Computed values

P_C in a sheet of C (P doping level: 3.12%) was studied in PBE0, where its calculated largest gap near E_F equals 1.422 eV, its calculated E_LUMO − E_HOMO equals 1.422 eV, its M_tot per cell equals 1 μB and its largest on-site spin moment equals 0.076 μB.
ScTaO4 (C2/c, no. 15) was studied in HSE06, where its calculated largest gap near E_F equals 5.392 eV and its calculated E_LUMO − E_HOMO equals 5.392 eV.